HfZr4S5Se5 (space group P3m1) | PBE (remark: doubtful: it includes the strain energy of another functional's geometry) | formation energy per atom -1.47 eV/atom
Ag3AsO3 (space group R3c) | PBEsol+D3(BJ) (remark: doubtful: it includes the strain energy of another functional's geometry) | formation energy per atom -0.50 eV/atom
Ba₂RuSnO₆ (space group P4/mmm, No. 123) | revTPSS (remark: not the ground state; doubtful: it includes the strain energy of another functional's geometry) | formation energy per atom -2.02 eV/atom
NaBiRu₂O₆ (space group R3, No. 146) | WC (remark: doubtful: it includes the strain energy of another functional's geometry) | formation energy per atom -1.20 eV/atom
Ru₄GeSi₃ (space group R3, No. 146) | LDA (remark: doubtful: it includes the strain energy of another functional's geometry) | formation energy per atom -0.56 eV/atom
CaCdPt₅Zn₅ (space group P3m1, No. 156) | r2SCAN (remark: doubtful: it includes the strain energy of another functional's geometry) | formation energy per atom -0.46 eV/atom
Pb2SeTe (space group R-3m) | LDA (remark: doubtful: it includes the strain energy of another functional's geometry) | formation energy per atom -0.40 eV/atom
GaAlPSb (space group R3m, No. 160) | MACE-MPA-0 (machine-learned potential) | formation energy per atom -0.25 eV/atom